Computed values

Task: estimate the GGA-PBEsol result for perovskite SrHfO₃ with 1 Ga substituting for Hf and 1 H interstitial per 8 formula units (lowest arrangement found, stress-free, space group P1) (remark: not checked against measurements).
Answer: lowest zone-center optical phonon (41-atom cell, no LO-TO splitting) 69 cm-1 and highest zone-center optical phonon (41-atom cell, no LO-TO splitting) 2948 cm-1

Q: What does GGA-PBEsol give for the Ca₂HfO₄ member of the Ruddlesden-Popper homologous series (stress-free, space group Pbca) (remark: not checked against measurements)?
A: The lowest zone-center optical phonon (28-atom cell, no LO-TO splitting) is 65 cm-1 and the highest zone-center optical phonon (28-atom cell, no LO-TO splitting) is 753 cm-1.

Q: What does GGA-PBEsol give for rutile TiO2 with 1 Zn for Ti and 2 Ta for Ti in 8 formula units (lowest arrangement found, stress-free, space group Imm2) (remark: not checked against measurements)?
A: The lowest zone-center optical phonon (24-atom cell, no LO-TO splitting) is 29 cm-1 and the highest zone-center optical phonon (24-atom cell, no LO-TO splitting) is 849 cm-1.

Task: estimate the GGA-PBEsol result for a periodic anatase TiO₂/SnO₂ (001) heterostructure (1 and 1 cation planes in turn, stress-free, space group I-4m2) (remark: not checked against measurements).
Answer: lowest zone-center optical phonon (12-atom cell, no LO-TO splitting) 73 cm-1 and highest zone-center optical phonon (12-atom cell, no LO-TO splitting) 786 cm-1

Task: estimate the GGA-PBEsol result for TiO₂:Mg (rutile, 1 Mg_Ti + 1 V_O in 8 f.u.) (lowest arrangement found, (110) film at 0% biaxial strain, space group Cm) (remark: not checked against measurements; for one orientation of the dopants).
Answer: lowest zone-center optical phonon (23-atom cell, no LO-TO splitting) 32 cm-1 and highest zone-center optical phonon (23-atom cell, no LO-TO splitting) 846 cm-1

Q: What does GGA-PBEsol give for rutile TiO2 ((001) film strained 25% of the way to the lattice of IrO2, space group P42/mnm) (remark: not checked against measurements)?
A: The lowest zone-center optical phonon (24-atom cell, no LO-TO splitting) is 25 cm-1 and the highest zone-center optical phonon (24-atom cell, no LO-TO splitting) is 806 cm-1.

Task: estimate the GGA-PBEsol result for Ruddlesden-Popper Sr₃Ti₂O₇ with 2 Ti replaced by Hf per 2 formula units (lowest arrangement found, stress-free, space group Cc) (remark: not checked against measurements).
Answer: lowest zone-center optical phonon (24-atom cell, no LO-TO splitting) 69 cm-1 and highest zone-center optical phonon (24-atom cell, no LO-TO splitting) 835 cm-1

Task: estimate the GGA-PBEsol result for Zr-doped SrTiO₃ perovskite (1 Zr replacing Ti per 4 f.u.) ((001) film at +3% biaxial strain, space group P1) (remark: not checked against measurements; for one orientation of the dopants).
Answer: lowest zone-center optical phonon (20-atom cell, no LO-TO splitting) 42 cm-1 and highest zone-center optical phonon (20-atom cell, no LO-TO splitting) 804 cm-1

Task: estimate the GGA-PBEsol result for the Ca₂TiO₄ member of the Ruddlesden-Popper homologous series ((001) film at -2% biaxial strain, space group Pbca) (remark: not checked against measurements).
Answer: lowest zone-center optical phonon (28-atom cell, no LO-TO splitting) 93 cm-1 and highest zone-center optical phonon (28-atom cell, no LO-TO splitting) 830 cm-1

Q: What does GGA-PBEsol give for rutile TiO2 with 2 Y for Ti and 1 O vacancy in 8 formula units (lowest arrangement found, (110) film at -2% biaxial strain, space group Cm) (remark: not checked against measurements; for one orientation of the dopants; its symmetry isn't settled; a negative frequency is imaginary)?
A: The lowest zone-center optical phonon (23-atom cell, no LO-TO splitting) is -4 cm-1 and the highest zone-center optical phonon (23-atom cell, no LO-TO splitting) is 844 cm-1.

Task: estimate the GGA-PBEsol result for a (001)-oriented TiO₂/HfO₂ superlattice in the rutile structure (2 and 2 cation planes in turn, stress-free, space group I-4) (remark: not checked against measurements; functionals give different space groups).
Answer: lowest zone-center optical phonon (24-atom cell, no LO-TO splitting) 51 cm-1 and highest zone-center optical phonon (24-atom cell, no LO-TO splitting) 801 cm-1

Q: What does GGA-PBEsol give for TiO₂:Ga (rutile, 2 Ga_Ti + 1 V_O in 8 f.u.) (lowest arrangement found, (110) film at -2% biaxial strain, space group Cm) (remark: not checked against measurements; for one orientation of the dopants)?
A: The lowest zone-center optical phonon (23-atom cell, no LO-TO splitting) is 59 cm-1 and the highest zone-center optical phonon (23-atom cell, no LO-TO splitting) is 866 cm-1.